Calculated properties

## bare TiN(100), ordered monolayer of the alkyne C10H18 (R-C≡CH → RCC* + ½ H2, R = octyl), 3.74 molecules per nm², 1 per cell
rev-vdW-DF2 results
remark: this kind of calculation missed its lab check; such tilts were far too large
chain tilt with respect to the substrate normal: 50 degrees

## low-density amorphous structure of InGaZnO4 at 5.53 grams per cubic centimetre, O atom (bonded to 1 In, 1 Ga and 1 Zn; 2.54 Å from the defect) at an O vacancy (charge +2; the missing O was bonded to 2 In and 1 Ga; nearest metals In at 2.2 Å, Ga at 2.3 Å, In at 2.4 Å, In at 3.3 Å and Ga at 3.6 Å)
HSE06 on r2SCAN geometries results
remark: such values missed their lab check; a learned potential made the glass
electric quadrupole coupling constant C_Q of the O-17 nucleus: 4.25 MHz

## hydroxylated α-Al2O3 (0001) facet with bridge-bonded OH at a surface concentration of 15.3/nm², surface Al atom (bonded to 5 O, and to N of the adsorbate; 0.9 Å below the adsorbate-free surface's top heavy atom) beside the adsorbed product of the step OH* + aniline → NHPh* + H2O, adsorbed at a surface density of 0.73 × 10¹⁴ per cm²
r2SCAN+rVV10 results
remark: the product may have lower forms
minimum Al–O bond length: 1.82 Å
largest bond length d(Al–O): 1.94 Å
d(Al–N_ads): 1.92 Å

## helium–zinc neutral-atom pair in isolation, lowest unrestricted SCF solution located
scalar-relativistic CCSD(T) results
remark: unlike r2SCAN's
net number of unpaired electrons at 0.4 Å: 0.00
net number of unpaired electrons at 0.45 Å: 0.00
net number of unpaired electrons at 0.5 Å: 0.00